DFT results

PBEsol on HSE06 geometries predicts that W_C in diamond (carbon) (charge -1, spin 1/2, about D2d symmetry, nucleus: C with 4 C at 1.54 to 1.56 Å, 2.96 Å from the atom with the most spin, mean of 4 alike) has an isotropic ¹³C hyperfine coupling a of 3.37 MHz, an axial ¹³C hyperfine coupling b (A∥ = a + 2b) of 0.69 MHz and a net spin on the atom (in its Voronoi cell) of 0.006 electrons.
hybrid DFT (HSE06) gives Ta_Si in 4H-silicon carbide in P6_3mc, hexagonal (4H polytype, charge -1, spin 1, on the quasi-cubic site of Si, about C3v symmetry, nucleus: C with 4 Si at 1.88 Å, 4.22 Å from the atom with the most spin, mean of 6 alike) an isotropic ¹³C hyperfine coupling a of 7.36 MHz, an axial ¹³C hyperfine coupling b (A∥ = a + 2b) of 0.47 MHz, a net spin on the atom (in its Voronoi cell) of 0.011 electrons, a net s spin on the atom (in its PAW sphere) of 0.002 electrons and a net p spin on the atom (in its PAW sphere) of 0.004 electrons.